First-principles data

When ordered Sn0.125Si0.875 (P-4m2, tetragonal) is calculated with DFT-PBE, the computed widest gap in the density of states around EF is 0.292 eV and the computed energy of the lowest unoccupied state relative to the highest occupied state is 0.292 eV.
When Cu2O (Pn-3m, cubic) is calculated with B3LYP+D3(BJ)-ATM, the computed widest gap in the density of states around EF is 2.525 eV and the computed energy of the lowest unoccupied state relative to the highest occupied state is 2.525 eV. Experimentally, it has a band gap of 2.0 eV (cuprite).
We ran DFT-PBEsol on ordered Ge0.25Si0.75O2 (Cmmm, orthorhombic) and found that its computed widest gap in the density of states around EF is 3.369 eV and its computed energy of the lowest unoccupied state relative to the highest occupied state is 3.369 eV.
We ran DFT (LDA) on a substitutional Bi impurity at the Se site (Bi_Se) in a sheet of Sb2SeTe2 (+1.2% in-plane biaxial strain, 1 in 7 substituted) and found that its computed widest gap in the density of states around EF is 0.314 eV and its computed energy of the lowest unoccupied state relative to the highest occupied state is 0.000 eV.
We ran HSE06@PBE on a neutral S self-interstitial (S_i) in PdPtSSe3 (P21, monoclinic) (24 atoms per supercell) and found that its computed widest gap in the density of states around EF is 0.965 eV and its computed energy of the lowest unoccupied state relative to the highest occupied state is 0.965 eV.
We ran HSE03 on a substitutional Sn impurity at the In site (Sn_In) (next to 1 In and 3 S) in GaIn3S2Se2 (P3m1, trigonal) (1/12 substitution) and found that its computed widest gap in the density of states around EF is 0.523 eV and its computed energy of the lowest unoccupied state relative to the highest occupied state is 0.000 eV.
We ran PBE0 on a substitutional Bi impurity at the Te site (Bi_Te) in zinc-blende CdTe (1/16 substitution) and found that its computed widest gap in the density of states around EF is 0.889 eV, its net μ_spin per cell is 1 μB and its maximum atom-resolved spin moment is 0.207 μB. When undoped CdTe (F-43m) is measured, the band gap is 1.45 eV (bulk).
We ran DFT-PBEsol on a substitutional In impurity at the Cd site (In_Cd) in Cd2F6Hg (P-3m1, trigonal) (1/8 substitution) and found that its computed widest gap in the density of states around EF is 1.735 eV and its computed energy of the lowest unoccupied state relative to the highest occupied state is 0.000 eV.
When a substitutional S impurity at the N site (S_N) (site 6 of 8) in ordered Ge1.5Si1.5N4 (Pm, monoclinic) (1/16 substitution) is calculated with DFT-PBE, the computed widest gap in the density of states around EF is 2.163 eV and the computed energy of the lowest unoccupied state relative to the highest occupied state is 0.000 eV.
When a neutral Nb self-interstitial (Nb_i) in stibiocolumbite (NbO4Sb) (48 atoms per supercell) is calculated with HSE06@PBE (remark: doubtful), the computed widest gap in the density of states around EF is 1.091 eV. As measured, undoped NbO4Sb (Pna21) has a band gap of 3.1 eV (powder).
We ran DFT-PBEsol on GePt2SiTi2 (R3m, rhombohedral) and found that its computed widest gap in the density of states around EF is 0.896 eV and its computed energy of the lowest unoccupied state relative to the highest occupied state is 0.896 eV.
When a substitutional Ge impurity at the Sn site (Ge_Sn) (site 1 of 2) in N4Sn3 (P31c, trigonal) (1/12 substitution) is calculated with DFT-HSE06, the computed widest gap in the density of states around EF is 1.607 eV and the computed energy of the lowest unoccupied state relative to the highest occupied state is 1.607 eV. Experimentally, undoped N4Sn3 (γ, spinel, Fd-3m) has a band gap of 1.55 eV.
We ran GLLB-SC on zinc-blende CSi and found that its computed widest gap in the density of states around EF is 2.500 eV and its computed energy of the lowest unoccupied state relative to the highest occupied state is 2.500 eV. In the lab, it shows a band gap of 2.23 eV (3C, 298 K, indirect).
When ordered In0.5Ga1.5O3 (Cm, monoclinic) is calculated with DFT-PBEsol, the computed widest gap in the density of states around EF is 1.633 eV and the computed energy of the lowest unoccupied state relative to the highest occupied state is 1.633 eV. Experimentally, In0.5Ga1.5O3 (alloy) has a band gap of 4.55 eV (film).
When GaN3Sc2 (Immm, orthorhombic) is calculated with PW91, the computed widest gap in the density of states around EF is 0.885 eV and the computed energy of the lowest unoccupied state relative to the highest occupied state is 0.885 eV.
When a substitutional Si impurity at the P site (Si_P) (next to 4 Al) in Al2GaInP4 (P3m1, trigonal) (dopant: Si, 6.25%) is calculated with DFT-PBEsol, the computed widest gap in the density of states around EF is 0.952 eV and the computed energy of the lowest unoccupied state relative to the highest occupied state is 0.000 eV.
We ran DFT (LDA) on a neutral Ga-site vacancy (V_Ga) in AlGaN3Sc (Imm2, orthorhombic) (30 atoms per supercell) (remark: doubtful: the moment doesn't fit the electron count, so bands are partly filled on this k-mesh) and found that its computed widest gap in the density of states around EF is 1.619 eV and its computed energy of the lowest unoccupied state relative to the highest occupied state is 0.000 eV.
We ran DFT-HSE06 on AlAsInP (P3m1, trigonal) and found that its computed widest gap in the density of states around EF is 2.149 eV and its computed energy of the lowest unoccupied state relative to the highest occupied state is 2.149 eV.
We ran DFT-PBEsol on Bi substituting for W (site 1 of 2) in a sheet of W2MoS6 (25% Bi) (remark: doubtful) and found that its computed widest gap in the density of states around EF is 0.491 eV.
We ran LAK on a neutral Se vacancy (site 1 of 3) in W2SSe3 (P3m1) (24-atom cell) and found that its computed widest gap in the density of states around EF is 0.738 eV and its computed energy of the lowest unoccupied state relative to the highest occupied state is 0.738 eV.
When Al substituting for Ge (site 1 of 3) in Ge3Si7 (Cm) (1 in 9) is calculated with DFT-PBEsol (remark: doubtful: the k-points may have missed a band edge, or a crossing of bands), the computed widest gap in the density of states around EF is 0.428 eV and the computed energy of the lowest unoccupied state relative to the highest occupied state is 0.000 eV. Measurements on Si0.70Ge0.30 (alloy, amorphous) find an optical gap of 1.5 eV (film, hydrogenated amorphous alloy).
We ran DFT-PBEsol on Li substituting for Zn (site 4 of 5) in MgZn5O6 (P3m1) (1 in 15) and found that its computed widest gap in the density of states around EF is 1.163 eV and its computed energy of the lowest unoccupied state relative to the highest occupied state is 0.000 eV.
When Al4TeSe2S (P3m1) is calculated with PBEsol0, the computed widest gap in the density of states around EF is 1.875 eV and the computed energy of the lowest unoccupied state relative to the highest occupied state is 1.875 eV.
We ran MS2 on a neutral C-site vacancy (V_C) (site 2 of 2) in CHf (P63mc, hexagonal) (32 atoms per supercell) (remark: doubtful: the moment doesn't fit the electron count, so bands are partly filled on this k-mesh) and found that its computed widest gap in the density of states around EF is 0.817 eV and its computed energy of the lowest unoccupied state relative to the highest occupied state is 0.000 eV.